Calculations on BaMgLaBiO5 (Imm2, no. 44) with r2SCAN (remark: doubtful: the cell and its end members may not have kept one structure) yield a mixing energy relative to BaMgLa2O5 and BaMgBi2O5 in the Immm structure of -8.498 meV atom⁻¹.